{"formula": "cubic Li₂CdSn", "sg": "Fm3̄m", "xc": "r2SCAN+rVV10", "volume per atom [Å³/atom]": 18.3}